Calculated properties

When He migration by the interstitial mechanism in alpha-quartz SiO2 (P3221) (path: the lowest for long-range travel along one line, charge 0) is calculated with PBEsol (remark: an unconfirmed saddle; not checked against measurements), the migration barrier is 0.21 eV, the migration volume (positive if pressure raises the barrier) is 0.8 Å³, the slope of the migration barrier with tensile biaxial strain in the (001) plane is -13 meV/%, the slope of the migration barrier with tensile strain under uniaxial stress along [100] (minimum over orientations) is -27 meV/% and the slope of the migration barrier with tensile strain under uniaxial stress along [100] (maximum over orientations) is 7 meV/%. When the gas-phase dissociation Et2O → CH3CH2OCH2CH2 + H (parent molecule: diethyl ether) is calculated with r²SCAN-D4//ωB97X-D3(BJ) (remark: not checked against measurements), the bond dissociation energy at 0 K is 4.09 eV. When Si0.5Ge0.5(100)-(2×1) with one H per dimer atom, after taking up 4.9 HF per nm² (1.23 nm² surface cell) is calculated with r²SCAN+rVV10 (remark: a rebuilt layer, which a real surface needn't reach; one random arrangement of the alloy), the mean Bader charge before the modification (surface Si bonded to 1 H of the added atoms) is 0.36 e, the mean Bader charge after the modification (surface Si bonded to 1 H of the added atoms) is 1.06 e, the mean length of the intact back bonds to Ge, Si before the modification (surface Si bonded to 1 H of the added atoms) is 2.377 Å and the mean length of the intact back bonds to Ge, Si after the modification (surface Si bonded to 1 H of the added atoms) is 2.363 Å. When a C atom (bonded to 2 H and 2 C; one of 2 alike) of intact adsorbed tricarbonyl(1,3-cyclohexadiene)ruthenium on Ru(0001)-(2×2) with 0.25 ML of O in hcp sites (surface coverage 0.99 nm⁻²) is calculated with r²SCAN ΔSCF on r²SCAN+rVV10 geometries (remark: not checked against measurements), the core-level C 1s binding-energy shift (relative to C bonded to 2 H and 2 C in gaseous Ru(chd)(CO)3, after adding the adsorbate-free surface's work function) is -0.71 eV, the initial-state part of the C 1s shift (relative to C bonded to 2 H and 2 C in gaseous Ru(chd)(CO)3, after adding the adsorbate-free surface's work function) is 0.78 eV and the final-state (screening) part of the C 1s shift (relative to C bonded to 2 H and 2 C in gaseous Ru(chd)(CO)3, after adding the adsorbate-free surface's work function) is -1.49 eV. We ran r2SCAN on an In atom (bonded to 6 O; 2.66 Å from the defect) at interstitial H (charge -1; as a hydroxyl; nearest metals In at 2.6 Å, In at 2.7 Å, Ga at 2.9 Å, Ga at 3.0 Å and Ga at 3.2 Å) in indium gallium oxide (amorphous, 1 In per 2 Ga) (remark: such values missed their lab check, which had only other elements; a learned potential made the glass; metals trap two of the electrons, and in HSE06 such forms are almost never as stable as charge +1; includes a lasting rearrangement of the glass) and found that its quadrupole coupling C_Q of ¹¹⁵In is 149 MHz and its field-gradient asymmetry η is 0.66. When a pair of neutral Na and Nb atoms in vacuum (lowest-energy state found, classical scattering from the repulsive branch, as a function of c.m. collision energy) is calculated with scalar-relativistic PBE0 (remark: not checked against measurements), the momentum-transfer cross section (at 100 eV) is 3.45 Å², the momentum-transfer cross section (at 300 eV) is 1.90 Å², the momentum-transfer cross section (at 1000 eV) is 0.948 Å² and the momentum-transfer cross section (at 3000 eV) is 0.441 Å². We ran r²SCAN ΔSCF on r²SCAN+rVV10 geometries on a Si atom (in SiH3; bonded to 3 H, and to O of the surface) of reacted Si2H6 (split into SiH3 (on O) and SiH3 (on Hf)) on HfO2(-111) (monoclinic, clean surface) (surface coverage 0.76 nm⁻²) (remark: its lab check passed, but had no case like this; other products may be lower) and found that its core-level Si 2p3/2 binding energy (from the vacuum level of the adsorbate-free surface, calibrated to one measured line) is 106.94 eV. We ran r²SCAN-D4/SMD//B3LYP-D4 with 12 explicit outer waters on the ligand exchange reaction [VOF(H2O)4]⁺ + F⁻ → [VOF2(H2O)3] + H2O in water (remark: the same calculation in ωB97M-V/SMD missed its lab check; the method's mean absolute error on like measurements is 1.9 log units) and found that its log10 of the binding constant at 25 °C is 2.3. When the gas-phase dissociation CuCp(CNMe) → Cu(CNMe) + Cp (CNMe: methyl isocyanide) is calculated with r²SCAN-D4//ωB97X-D3(BJ) (remark: not checked against measurements), the bond dissociation energy at 0 K is 3.79 eV. We ran PBEsol on aluminum atoms randomly occupying lutetium lattice sites in Al2Lu (Fd-3m) (concentration 18% on the lutetium sublattice, 5.9 per 100 sites overall) and found that its typical distance from Lu to the nearest Lu is 3.33 Å, its typical distance from Lu to the nearest Al is 3.11 Å and its typical distance from Al to the nearest Al is 2.69 Å. We ran HSE06+rVV10 on r²SCAN+rVV10 geometries on an isolated Au atom on suspended defect-free single-layer 2H-MoS2, strained 4% biaxially in tension (as adsorbed, periodic sheet model with 81 atoms) and found that its highest filled level relative to the vacuum (on the atom's side) is -5.21 eV and its lowest empty level relative to the vacuum (on the atom's side) is -5.00 eV. When interstitial O in amorphous In-Ga oxide (In:Ga = 2:1) (at a site where it rests at charge 0 as a peroxide ion, with O bonded to Ga at 1.90 Å, In at 2.28 Å, and O bonded to Ga at 1.89 Å, In at 2.48 Å, Fermi level at the conduction band minimum, against ½O2) is calculated with DD-PBE0 (remark: a learned potential made the glass; not checked against measurements, and a related check on crystals missed; a single hole may be bound too weakly; one site in one model; a lower form of another sort isn't counted), the formation energy (charge -1) is 0.23 eV.